Computed values

| formula | symmetry | case | functional | result |
|---|---|---|---|---|
| orthorhombic TiGeSi2O8 | No. 71 | +1.6% biaxial strain in the (001) plane | HSE06 | computed E_g^dir 3.480 eV |
| triclinic Na2CdZn3AlGaS8 | No. 1 | - | GGA-PBEsol | polycrystalline shear wave velocity 2.382 km s⁻¹; Debye temperature (elastic) 285.9 K |
| trigonal LaMnSbO6 | No. 149 | -3% biaxial strain in the (10-10) plane | B3PW91 | largest atomic spin magnetic moment 2.867 μ_B |
| hexagonal Mo2BP | No. 194 | - | LDA | V/N 12 Å³/atom |